* Cu3AsTe4 in I-42m, tetragonal, Ar in an interstitial position (Ar_i): r2SCAN+rVV10 relaxation volume of one Ar interstitial 23.1 Å3, change in the cell's net magnetic moment due to a single argon interstitial 0.00 μ_B
* Pd5B in P21/c, monoclinic, Ar in an interstitial position (Ar_i): DFT-r2SCAN relaxation volume of one Ar interstitial 29.8 Å3, change in the cell's net magnetic moment due to a single argon interstitial 0.00 μ_B
* Pt3Si2 in Cmcm, orthorhombic, Ar in an interstitial position (Ar_i): DFT-r2SCAN relaxation volume of one Ar interstitial 27.9 Å3, change in the cell's net magnetic moment due to a single argon interstitial 0.00 μ_B
* In3Te2 in R-3m, interstitial Ar: r2SCAN+rVV10 (remark: with one In atom pushed out of its site) relaxation volume of one Ar interstitial 58.0 Å3
* Mg4Te3S in Pmm2, orthorhombic, Ar in an interstitial position (Ar_i): r2SCAN+rVV10 relaxation volume of one Ar interstitial 32.7 Å3, change in the cell's net magnetic moment due to a single argon interstitial 0.00 μ_B